Crystal & Case & Theory & Remark & Result \\
\hline
hydroxylated α-Al2O3(0001) (15.3 bridging OH/nm²) & Al atom (bonded to 3 F, and to O of the surface) of intact adsorbed AlF3, coverage 0.73 per nm² & r2SCAN on r2SCAN+rVV10 geometries & - & ground-state QTAIM charge of Al 2.51 e; QTAIM charge of Al in the presence of the core hole, including the hole's charge 3.06 e; Bader electron gain ΔN of the adsorbate in response to core ionization (overestimates the transferred charge) 0.19 \\
AlN(10-10) with one OH adsorbed at each top-layer Al site and one H at each top-layer N site & surface Al atom (bonded to O and 3 N; 1.6 Å below the surface's top heavy atom; one of 6 alike) & r2SCAN on r2SCAN+rVV10 geometries & the surface is metastable, as it has a lower form & ground-state QTAIM charge of Al 2.42 e; QTAIM charge of Al in the presence of the core hole, including the hole's charge 2.77 e \\